VGa<sub>3</sub>O<sub>6</sub> (R-3, no. 148) by r²SCAN+U => formation energy from the elements -2.24 eV atom⁻¹
AlNbMoO7 (P213) by HSE06+D3 => formation energy from the elements -2.44 eV atom⁻¹
CuLa<sub>2</sub>SrO<sub>5</sub> (C2/m, no. 12) by r²SCAN => formation energy from the elements -2.83 eV atom⁻¹
Al<sub>2</sub>Ba<sub>2</sub>Te<sub>5</sub> (Cmc2<sub>1</sub>, no. 36) by r²SCAN => formation energy from the elements -1.22 eV atom⁻¹
YZnGaO4 (P2/m) by r²SCAN => formation energy from the elements -2.58 eV atom⁻¹
CuOHBr (I4/mmm, no. 139) by r²SCAN+rVV10 => formation energy from the elements -0.51 eV atom⁻¹
MoTi<sub>2</sub>N<sub>4</sub> (P6<sub>3</sub>/mmc, no. 194) by r²SCAN => formation energy from the elements -1.17 eV atom⁻¹
CaGe<sub>2</sub>Bi<sub>2</sub> (R-3m, no. 166) by r²SCAN => formation energy from the elements -0.14 eV atom⁻¹
FePtInO5 (Cm) by r²SCAN+U => formation energy from the elements -1.41 eV atom⁻¹
InGeSb (P3, no. 143) by r²SCAN+rVV10 => formation energy from the elements -0.07 eV atom⁻¹
AlSbO<sub>3</sub>S (P-1, no. 2) by r²SCAN+rVV10 => formation energy from the elements -2.00 eV atom⁻¹
BeCo<sub>7</sub>Si<sub>3</sub> (R3m, no. 160) by PBEsol => formation energy from the elements -0.45 eV atom⁻¹
Rh<sub>2</sub>O<sub>3</sub>(III), no spin by r²SCAN+U => formation energy from the elements -0.98 eV atom⁻¹; vs measured: Rh2O3 (phase not stated): formation enthalpy = -91.5 kcal/mol, or -0.794 eV/atom (298 K)
SnHfCoO<sub>6</sub> (P2<sub>1</sub>2<sub>1</sub>2<sub>1</sub>, no. 19) by r²SCAN+U+rVV10 => formation energy from the elements -2.20 eV atom⁻¹
GaWSi (P-1, no. 2), no spin by r²SCAN => formation energy from the elements -0.13 eV atom⁻¹
Sb<sub>2</sub>Te<sub>2</sub>S (R-3m, no. 166) by rev-vdW-DF2 => formation energy from the elements -0.19 eV atom⁻¹
AlCO<sub>2</sub>N (C2/c, no. 15) by r²SCAN => formation energy from the elements -1.57 eV atom⁻¹
AlMgGeN<sub>3</sub> (P2<sub>1</sub>, no. 4) by r²SCAN => formation energy from the elements -1.02 eV atom⁻¹
ZnRu<sub>4</sub>Cr<sub>3</sub> (Im-3m, no. 229) by r²SCAN => formation energy from the elements 0.13 eV atom⁻¹
SnC<sub>2</sub> (P-3m1, no. 164), no spin by r²SCAN => formation energy from the elements 0.14 eV atom⁻¹
GaZnPt<sub>4</sub>Mn<sub>2</sub> (P4/mmm, no. 123) by r²SCAN => formation energy from the elements -0.70 eV atom⁻¹
AlGaBN<sub>3</sub> (Cc, no. 9) by r²SCAN => formation energy from the elements -1.07 eV atom⁻¹
SiAs<sub>2</sub>Se<sub>5</sub> (C2/m, no. 12) by r²SCAN => formation energy from the elements -0.25 eV atom⁻¹
MoW<sub>2</sub>TaTi<sub>10</sub>N<sub>14</sub> (P1, no. 1) by r²SCAN => formation energy from the elements -1.49 eV atom⁻¹